Computed values

Compound, Space group, Method, Result
C26H34Ag2N10O6, P-1, r²SCAN+rVV10, bulk modulus 18 GPa
Ag2AuAsS4, "I-4, tetragonal", DFT (r2SCAN), electron mass (in the ab plane) 0.083 m_e; electron mass (along c) 0.12 m_e